DFT results

YCuS2 [P3m1] was studied in r²SCAN, where its formation energy equals -1.6 eV atom⁻¹. antiperovskite La3InN [Pm-3m] was studied in r²SCAN, where its formation energy equals -1.0 eV atom⁻¹. Within r²SCAN, orthorhombic LuPt2Si [Pnma] is found to have a formation energy of -1.2 eV atom⁻¹. Within r2SCAN+rVV10, hexagonal KAgTe [P6_3/mmc] is found to have a formation energy of -0.7 eV atom⁻¹. Within r2SCAN+rVV10, Sr2BiI [R-3m] is found to have a formation energy of -1.5 eV atom⁻¹. Within r²SCAN, tetragonal LiBeAs [P4/nmm] is found to have a formation energy of -0.6 eV atom⁻¹. trigonal Rb2GeF6 [P-3m1] was studied in r²SCAN, where its formation energy equals -3.0 eV atom⁻¹. Within r2SCAN+rVV10, rhombohedral TlLuTe2 [R-3m] is found to have a formation energy of -1.2 eV atom⁻¹.